We ran HSE06 on r2SCAN geometries on C_P substitutional defect in the P core of a pure-edge Lomer dislocation in gallium phosphide (space group F-43m, #216) (Burgers vector 1/2⟨110⟩, line along ⟨110⟩, glide plane (001), core structure: 5/7 ring, one defect per 15.4 Å of line) (remark: the same calculation in r2SCAN missed its lab check in Si; includes the potential of a charged line, which depends on the cell; the crystal between the cell's cores is strongly sheared) and found that its binding energy to the dislocation (positive if they attract, Fermi level 0.37 eV above the valence band) is 1.32 eV and its binding energy to the dislocation (positive if they attract, Fermi level 1.59 eV above the valence band) is 1.32 eV.
When Si interstitial at the perfect screw dislocation in silicon (space group Fd-3m, #227) (Burgers vector 1/2⟨110⟩, line along ⟨110⟩, core structure: glide set, reconstructed with a double period, one defect per 15.4 Å of line) is calculated with DFT-r2SCAN (remark: this method missed its lab check; may include the metastable core's own relaxation; the clean core has a lower form), the binding energy to the dislocation (positive if they attract, Fermi level 0.21 eV above the valence band) is 2.15 eV and the binding energy to the dislocation (positive if they attract, Fermi level 0.57 eV above the valence band) is 2.67 eV.
When Li interstitial at the As core of the perfect 60° dislocation in gallium arsenide (space group F-43m, #216) (Burgers vector 1/2⟨110⟩, line along ⟨110⟩, glide plane (111), core structure: glide set, with a 5/7 ring and a single period, one defect per 16.0 Å of line) is calculated with DFT-r2SCAN (remark: this method missed its lab check in Si; includes the potential of a charged line, which depends on the cell), the binding energy to the dislocation (positive if they attract, Fermi level 0.16 eV above the valence band) is 0.65 eV and the binding energy to the dislocation (positive if they attract, Fermi level 0.72 eV above the valence band) is 0.65 eV.
We ran HSE06 on r2SCAN geometries on substitutional Fe on the Si site at the C core of the Lomer edge dislocation in silicon carbide (space group F-43m, #216) (Burgers vector 1/2⟨110⟩, line along ⟨110⟩, glide plane (001), core structure: 5/7 ring, one defect per 12.3 Å of line) (remark: the same calculation in r2SCAN missed its lab check in Si; the crystal between the cell's cores is strongly sheared) and found that its binding energy to the dislocation (positive if they attract, charge -1) is 1.50 eV and its binding energy to the dislocation (positive if they attract, charge +1) is 1.31 eV.
When Al on Ge's site at the perfect screw dislocation in Ge (space group Fd-3m) (Burgers vector 1/2⟨110⟩, line along ⟨110⟩, core structure: glide set, reconstructed with a double period, one defect per 16.1 Å of line) is calculated with DFT-r2SCAN (remark: this method missed its lab check in Si), the binding energy to the dislocation (positive if they attract, Fermi level 0.05 eV above the valence band) is 0.21 eV and the binding energy to the dislocation (positive if they attract, Fermi level 0.15 eV above the valence band) is 0.21 eV.
When Zn_Nb at the 71° mixed 1/2⟨111⟩ dislocation in niobium (space group Im-3m, #229) (Burgers vector b = 1/2⟨111⟩, ξ = ⟨111⟩, glide on (110), linear defect density of 1 per 8.5 Å) is calculated with RPBE on PBEsol geometries (remark: the same calculation in r2SCAN missed its lab check in other metals), the binding energy to the dislocation (positive if they attract) is 0.39 eV.
We ran DFT-r2SCAN on interstitial H at the threading screw (c-type) dislocation in zinc oxide (space group P63mc, #186) ([0001] Burgers vector, [0001] line, energetically preferred core among those found, defect–defect distance along the line 10.4 Å) (remark: this method missed its lab check in Si) and found that its binding energy to the dislocation (positive if they attract, Fermi level 0.1 eV above the valence band) is 1.58 eV and its binding energy to the dislocation (positive if they attract, Fermi level 1.17 eV above the valence band) is 1.58 eV.
We ran DFT-r2SCAN on yttrium on the gallium sublattice at a threading edge dislocation with b = 1/3⟨11-20⟩ in gallium nitride (space group P63mc, #186) (Burgers vector 1/3⟨11-20⟩, line along [0001], glide plane (1-100), core structure: 8 ring, one defect per 10.4 Å of line) (remark: this method missed its lab check in Si; the clean core has a lower form, which was corrected for; the core shifts or is rebuilt, so it depends on the defects' spacing) and found that its binding energy to the dislocation (positive if they attract, Fermi level 0.5 eV above the valence band) is 3.14 eV and its binding energy to the dislocation (positive if they attract, Fermi level 2.03 eV above the valence band) is 3.14 eV.